Computed values

Q: What does SevenNet-l3i5 (machine-learned potential) give for Ta$_{2}$NbN$_{3}$ (P-6, no. 174) (under biaxial strain of +0.5% in the (0001) plane)?
A: The energy relative to the unstrained cell is 0.978 meV/atom and the mean in-plane stress, positive in tension is 2.678 GPa.

Task: estimate the SevenNet-0 (machine-learned potential) result for CuZn$_{3}$Sn$_{2}$ (Pmm2, no. 25) (under biaxial strain of +0.5% in the (100) plane).
Answer: energy relative to the unstrained cell 0.122 meV/atom and mean in-plane stress, positive in tension 0.211 GPa

Q: What does MACE-MPA-0 (machine-learned potential) give for Co$_{2}$IrNiAs$_{2}$ (P-62m, no. 189) (under biaxial strain of +1% in the (0001) plane) (remark: doubtful: it relaxed to a cell whose proportions differ from the given one's by over 8%)?
A: The energy relative to the unstrained cell is 1.678 meV/atom and the mean in-plane stress, positive in tension is 1.947 GPa.

Task: estimate the SevenNet-l3i5+D3(BJ) (machine-learned potential) result for InGa$_{3}$Se$_{3}$S (P3m1, no. 156) (under biaxial strain of +1.2% in the (0001) plane).
Answer: energy relative to the unstrained cell 2.270 meV/atom and mean in-plane stress, positive in tension 1.183 GPa

Task: estimate the RPBE result for MgZnO$_{2}$ (P3m1, no. 156) (uniaxially strained by -1.5% along [1-100]).
Answer: energy relative to the unstrained cell 1.119 meV/atom and uniaxial stress, positive in tension -1.789 GPa

Q: What does PET-MAD-S 1.6 (machine-learned potential) give for ZrTi$_{5}$ (P-6m2, no. 187) (uniaxially strained by +2% along [11-20])?
A: The energy relative to the unstrained cell is 1.296 meV/atom and the uniaxial stress, positive in tension is 1.498 GPa.

Task: estimate the SevenNet-l3i5 (machine-learned potential) result for Ti3NbO8 (P2/m) (+3% biaxial strain in the (100) plane, other dimensions held).
Answer: energy relative to the unstrained cell 25.46 meV/atom and mean in-plane stress, positive in tension 11.23 GPa

Task: estimate the GGA-PBE result for niobium pentoxide (Pmmn, no. 59) (under biaxial strain of +2.4% in the (001) plane) (remark: doubtful).
Answer: energy relative to the unstrained cell 19.51 meV/atom

Q: What does GGA-PBEsol give for Sc$_{5}$AlN$_{6}$ (P2/m, no. 10) (uniaxial ε_[001] = -3%, ε$_{⊥}$ = 0)?
A: The energy relative to the unstrained cell is 14.15 meV/atom and the uniaxial stress, positive in tension is -13.99 GPa.

Q: What does PET-MAD-S 1.6 (machine-learned potential) give for Pb$_{3}$CdSe$_{4}$ (C2/m, no. 12) (under biaxial strain of -1.5% in the (100) plane)?
A: The energy relative to the unstrained cell is 2.743 meV/atom and the mean in-plane stress, positive in tension is -1.027 GPa.

Task: estimate the PET-MAD-S 1.6 (machine-learned potential) result for an atomically thin sheet of Hf$_{4}$S$_{3}$Te$_{3}$Se$_{2}$ (in-plane strain: -2%, biaxial).
Answer: energy relative to the unstrained cell 7.874 meV/atom and mean in-plane stress, positive in tension -1.581 N/m

Task: estimate the EAM (force field) result for AuAg$_{3}$ (Cmmm, no. 65) (uniaxially strained by -1.5% along [001]).
Answer: energy relative to the unstrained cell 1.347 meV/atom and uniaxial stress, positive in tension -1.769 GPa

Q: What does EAM (force field) give for body-centered cubic tantalum (under biaxial strain of +1% in the (001) plane)?
A: The energy relative to the unstrained cell is 2.560 meV/atom and the mean in-plane stress, positive in tension is 2.282 GPa.

Task: estimate the GGA-PBE result for ScInO$_{3}$ (R3c, no. 161) (-4.5% biaxial strain parallel to (0001), zero out-of-plane strain).
Answer: energy relative to the unstrained cell 73.09 meV/atom and mean in-plane stress, positive in tension -22.84 GPa

Task: estimate the GGA-PBEsol result for Al$_{3}$PAs$_{2}$ (I-4m2, no. 119) (uniaxially strained by +1.5% along [100]).
Answer: energy relative to the unstrained cell 1.632 meV/atom and uniaxial stress, positive in tension 1.600 GPa

Q: What does rev-vdW-DF2 give for hexagonal GST-147 (under biaxial strain of +2.4% in the (0001) plane)?
A: The energy relative to the unstrained cell is 7.464 meV/atom and the mean in-plane stress, positive in tension is 1.553 GPa.

Q: What does PET-MAD-S 1.6 (machine-learned potential) give for tetragonal lead titanate (under biaxial strain of -0.5% in the (001) plane) (remark: doubtful: it relaxed to a cell whose proportions differ from the given one's by over 8%)?
A: The energy relative to the unstrained cell is 0.249 meV/atom and the mean in-plane stress, positive in tension is -0.551 GPa.

Q: What does SCAN give for GeSi2 (I-4m2) (-1% biaxial strain in the (001) plane)?
A: The energy relative to the unstrained cell is 2.263 meV/atom and the mean in-plane stress, positive in tension is -1.790 GPa.

Task: estimate the PET-OMat-S+D3(BJ) (machine-learned potential) result for MgCd$_{2}$Te$_{3}$ (P3m1, no. 156) (under biaxial strain of +2% in the (0001) plane).
Answer: energy relative to the unstrained cell 5.399 meV/atom and mean in-plane stress, positive in tension 1.298 GPa

Task: estimate the MACE-MPA-0 (machine-learned potential) result for SrHfNi4Si4 (C2/m) ((010) in-plane biaxial strain of -3%).
Answer: energy relative to the unstrained cell 20.48 meV/atom and mean in-plane stress, positive in tension -7.736 GPa

Q: What does PET-OMat-S+D3(BJ) (machine-learned potential) give for Bi2TiWO8 (C2) (+1.2% uniaxial strain along [010])?
A: The energy relative to the unstrained cell is 0.747 meV/atom and the uniaxial stress, positive in tension is 1.502 GPa.

Q: What does GGA-PBE give for Co2AlBi (P21) (-1% strain applied along the [010] axis)?
A: The energy relative to the unstrained cell is 0.624 meV/atom and the uniaxial stress, positive in tension is -1.316 GPa.

Q: What does PBE+D3 give for BiSb$_{3}$Se$_{4}$Te$_{2}$ (Pm, no. 6) (under biaxial strain of +2.4% in the (001) plane)?
A: The energy relative to the unstrained cell is 7.383 meV/atom and the mean in-plane stress, positive in tension is 1.624 GPa.

Q: What does GGA-PBEsol give for HfSi$_{4}$C$_{3}$Ge$_{2}$ (I-4m2, no. 119) (uniaxially strained by -1% along [001]) (remark: doubtful)?
A: The energy relative to the unstrained cell is 0.770 meV/atom.

Q: What does SevenNet-l3i5 (machine-learned potential) give for Ge2SiN4 (P21/m) (+0.75% biaxial strain in the (001) plane)?
A: The energy relative to the unstrained cell is 1.324 meV/atom and the mean in-plane stress, positive in tension is 2.393 GPa.

Task: estimate the PET-OMat-S (machine-learned potential) result for AuNiO$_{2}$ (P-4m2, no. 115) (uniaxial ε_[110] = +3.6%, ε$_{⊥}$ = 0).
Answer: energy relative to the unstrained cell 4.503 meV/atom and uniaxial stress, positive in tension 3.058 GPa

Task: estimate the MACE-MPA-0 (machine-learned potential) result for VTaO4 (I-4m2) (-3% biaxial strain in the (110) plane, other dimensions held).
Answer: energy relative to the unstrained cell 22.99 meV/atom and mean in-plane stress, positive in tension -10.02 GPa

Q: What does GGA-PBEsol give for Li6AsO5Cl (F-43m) (+1.5% biaxial strain in the (001) plane)?
A: The energy relative to the unstrained cell is 1.224 meV/atom and the mean in-plane stress, positive in tension is 1.411 GPa.

Q: What does RPBE give for TiPtSi (F-43m, no. 216) (uniaxial ε_[001] = +1%, ε$_{⊥}$ = 0)?
A: The energy relative to the unstrained cell is 1.157 meV/atom and the uniaxial stress, positive in tension is 2.110 GPa.

Q: What does GGA-PBE give for rock salt silver chloride (shear strain of +3% between the [001] and [110] directions)?
A: The energy relative to the unstrained cell is 0.426 meV/atom and the shear stress is 0.183 GPa.

Q: What does r²SCAN give for NbZr2O6 (P-3m1) (+3.6% biaxial strain in the (0001) plane)?
A: The energy relative to the unstrained cell is 23.34 meV/atom and the mean in-plane stress, positive in tension is 9.511 GPa.

Task: estimate the PET-OMAD-S (machine-learned potential) result for HfTiCSi (Pmn2$_{1}$, no. 31) (under biaxial strain of +1.2% in the (001) plane).
Answer: energy relative to the unstrained cell 4.829 meV/atom and mean in-plane stress, positive in tension 4.791 GPa